Computed values

r²SCAN+rVV10 gives SnBi4S7 (P21/m) a stiffness matrix element C11 of 58.4 GPa, a stiffness matrix element C12 of 27.4 GPa, a stiffness matrix element C13 of 24.3 GPa, a stiffness matrix element C22 of 90.8 GPa, a stiffness matrix element C23 of 21.2 GPa and a stiffness matrix element C33 of 32.5 GPa.

r2SCAN meta-GGA predicts that Ni10ZrHf (Pmmm) has a Hf local moment of -0.07 μ_B and a Zr local moment of -0.08 μ_B.

r2SCAN meta-GGA gives PaPb3Li2S6 (C2/m) a formation energy of -1.2 eV per atom.

r2SCAN meta-GGA gives PdNiHf (Amm2) a maximum ρλ over the transport axes of 54.7 ×10⁻¹⁶ Ω m².

r2SCAN meta-GGA gives Hf2PtN (Cmcm) a ⟨V_Bader⟩(Hf) of 12.9 Å³, a ⟨V_Bader⟩(Pt) of 22.2 Å³ and a ⟨V_Bader⟩(N) of 11.8 Å³.

r2SCAN meta-GGA predicts that Fe2Ta (Fd-3m) has a d(log moment)/d(log volume) of 1.20 and an inverse volume compressibility of 198 GPa.

r2SCAN meta-GGA gives Y3ScC2Te2 (P3m1) a V/N of 21 Å³ per atom.

r²SCAN+SOC predicts that C24H20N2O12 (P-1) has a spin splitting of the valence band of 0.00 meV, an α (VB spin splitting) of 0.00 eV Å, a CB spin splitting of 0.00 meV and a conduction band spin splitting parameter αc of 0.00 eV Å.

r2SCAN meta-GGA gives YSi (Pnma) a maximum ρλ over the transport axes of 43.4 ×10⁻¹⁶ Ω m².

r²SCAN+rVV10 gives C4H4N4O8 (P-1) an electron effective mass along a direction 12° from [100] of 8.5 m_0, an electron effective mass at 10° from the normal to the ac plane of 13 m_0 and an effective mass mn* for electrons 4° away from the c axis of 23 m_0.

r2SCAN meta-GGA gives In7Mg5La (Imm2) a wavelength of the reflectance dip of 630 nm and a reflectance at the dip of 74 %.

r²SCAN+rVV10 predicts that ZrTeSe (P3m1) has a N(EF) with SOC of 0.12 per eV per atom.

HSE06 hybrid DFT predicts that RuGaLi4O6 (C2) has a theoretical Eg (direct) of 2.88 eV.

r²SCAN shifted to the HSE06 gap gives LuNbO4 (C2/m) a zero-frequency electronic refractive index of 1.97, a clamped-ion dielectric permittivity ε(∞) of 3.89, a n at 589 nm of 2.01, a birefringence Δn at long wavelengths of 0.058, a birefringence value (Δn) at λ = 589 nm of 0.062 and an Abbe number (νd) of 34.

r2SCAN meta-GGA predicts that SnAu6Ba2Si (R-3m) has a real part of the dielectric function at 633 nm of -6.2 and an absorptive part ε2 of the complex permittivity for 633 nm light of 16.

r2SCAN meta-GGA gives Cu2Sr3O6 (I4/mmm) a magnetization M of 0.0 μB per atom.

HSE06 hybrid DFT predicts that Ca2K3H7 (I4/mmm) has a theoretical Eg (direct) of 4.45 eV and a theoretical band-gap energy (incl. SOC) of 4.38 eV.

r2SCAN meta-GGA predicts that Mo3Ta5 (P4/mmm) has a modulus of elasticity in shear of 61.1 GPa, an elastic modulus (E) of 168 GPa, a Poisson ratio of 0.38, a crystal density of 14.6 g/cm3, an inverse volume compressibility of 227 GPa and a universal anisotropy of 0.84.

r2SCAN meta-GGA gives Al5Mn (P-62m) a maximum ρλ over the transport axes of 17.1 ×10⁻¹⁶ Ω m².

HSE06 hybrid DFT predicts that SiTe2 (Ibam) has a theoretical band gap of 0.8 eV.

r2SCAN meta-GGA predicts that SrSeO3 (P21/c) has a theoretical Eg (direct) of 4.94 eV.

r2SCAN meta-GGA predicts that BiAu2Ca3 (P-3m1) has a V/N of 26 Å³ per atom.

r²SCAN+rVV10 predicts that BaAgAs2 (Cmcm) has a wavelength of the reflectance dip of 420 nm and a reflectance at the dip of 32 %.

r2SCAN meta-GGA gives RbCmO2 (R-3m) an absolute local spin moment on curium including SOC of 6.23 μ_B.

r2SCAN meta-GGA gives GaAuNi3La (P2/m) a Fermi-level density of states of 0.60 per eV per atom.

r²SCAN+SOC predicts that MgGeWO6 (P-31c) has a spin splitting of the valence band of 0.00 meV, an α (VB spin splitting) of 0.00 eV Å, a CB spin splitting of 0.00 meV and a conduction band spin splitting parameter αc of 0.00 eV Å.

r2SCAN meta-GGA predicts that RhAgRbF6 (P312) has a Rh-site Vzz of 19.2 ×10²¹ V/m², an electric field gradient asymmetry η at the rhodium nucleus of 0.00, a F-site Vzz of 15.3 ×10²¹ V/m² and an electric field gradient asymmetry η at the fluorine nucleus of 0.39.

r2SCAN meta-GGA gives Tl2AgBa3 (Cmmm) a free-carrier plasma frequency of 3.60 eV, an rms electron group velocity at EF of 6.06 ×10⁵ m/s, a ρλ of 23.9 ×10⁻¹⁶ Ω m², a lowest Drude plasma frequency of 2.79 eV, a highest plasma frequency ωp in any direction of 4.14 eV and a resistivity scaling figure of merit ρλ for the best axis of 17.3 ×10⁻¹⁶ Ω m².

r²SCAN+rVV10 predicts that K6H2I3Cl (C2/m) has a H-site Vzz of -0.022 ×10²¹ V/m², an electric field gradient asymmetry η at the hydrogen nucleus of 0.20, a H quadrupolar coupling constant CQ (absolute value) of 0.0015 MHz, a max. NQR freq. (H) of 0.0012 MHz, a Cl-site Vzz of -1.80 ×10²¹ V/m² and an electric field gradient asymmetry η at the chlorine nucleus of 0.01.

r2SCAN meta-GGA predicts that AcCe3La4N8 (R-3m) has a La 5d partial density of states at the Fermi level per eV per La atom of 0.31, a La 4f partial density of states at the Fermi level per eV per La atom of 0.031, a Ce 5d partial density of states at the Fermi level per eV per Ce atom of 0.21, a Ce 4f partial density of states at the Fermi level per eV per Ce atom of 2.25, an Ac 6d partial density of states at the Fermi level per eV per Ac atom of 0.20 and an Ac 5f partial density of states at the Fermi level per eV per Ac atom of 0.048.

r²SCAN+U+rVV10 gives AuFe2TlI8 (C2/m) a magnitude of the Fe spin magnetic moment with spin-orbit coupling of 3.73 μ_B.

HSE06 hybrid DFT predicts that SrLaAgGe (F-43m) has a theoretical band gap of 0.0 eV.